First-principles data

| compound | space group | case | theory | density of states within about 0.2 eV of the Fermi level [states/eV per atom] | energy relative to the unstrained cell [meV/atom] | uniaxial stress, positive in tension [GPa] |
|---|---|---|---|---|---|---|
| MnCoY2CSi2 | Cm | uniaxial [001] strain of -3% | DFT (PBEsol) | 0.415 | 7.895 | -5.789 |